According to HSE06, dipotassium ferrate in Pnma (remark: the magnetic order is undecided) has a largest atom-resolved magnetic moment of 1.42 μB, a saturation magnetization of 0.00 T and an E(lowest non-FM order) − E(FM) of -1 meV per magnetic atom.

According to r2SCAN+U, Li3Cu3Mg15Ni16TaO38 in R3 has a largest atom-resolved magnetic moment of 1.68 μB, a saturation magnetization of 0.02 T and an E(lowest non-FM order) − E(FM) of -86 meV per magnetic atom.

At the r²SCAN level, Sn<sub>2</sub>Ti<sub>6</sub>C in P-3m1 (remark: the magnetic order is undecided) shows a largest atom-resolved magnetic moment of 0.28 μB, a saturation magnetization of 0.00 T, a magnitude of the spin polarization at the Fermi level of 0.00 % and an E(lowest non-FM order) − E(FM) of -3.6 meV per magnetic atom.

According to r²SCAN, Fe3Co2Ir3 in R-3m has a largest atom-resolved magnetic moment of 3.30 μB, a saturation magnetization of 1.85 T, a magnitude of the spin polarization at the Fermi level of 69 % and an E(lowest non-FM order) − E(FM) of 76 meV per magnetic atom.

At the r2SCAN+rVV10 level, ZrFeRuSn in F-43m shows a largest atom-resolved magnetic moment of 1.18 μB, a saturation magnetization of 0.00 T and an E(lowest non-FM order) − E(FM) of -34 meV per magnetic atom.

According to r2SCAN+U, ZrWO4 in R-3m has a largest atom-resolved magnetic moment of 1.12 μB, a saturation magnetization of 0.00 T and an E(lowest non-FM order) − E(FM) of -2 meV per magnetic atom.

At the r2SCAN+U level, TiMn<sub>2</sub>O<sub>6</sub> in Pnnm shows a largest atom-resolved magnetic moment of 2.57 μB, a saturation magnetization of 0.00 T and an E(lowest non-FM order) − E(FM) of -21 meV per magnetic atom.

At the r2SCANh level, Ni<sub>7</sub>O<sub>8</sub> in Fm-3m shows a largest atom-resolved magnetic moment of 1.66 μB, a saturation magnetization of 0.00 T and an E(lowest non-FM order) − E(FM) of -117 meV per magnetic atom.